[ωB97M(2)//PBE0-D3(BJ)] gas-phase reaction InMe2F → InMeF + Me (remark: not checked against measurements): BDE_298 = 265.5 kJ/mol
[PBEsol] Al SIA migration along the Σ5(210)[001] STGB in NiAl (CsCl prototype) (remark: not checked against measurements; a path might leave an antisite behind; may depend on the cell's width; the defect's lowest form includes an antisite, and might come apart): lowest-direction migration energy relative to bulk = 0.63 eV, migration barrier in the easiest direction minus the bulk's, plus the segregation energy = -3.21 eV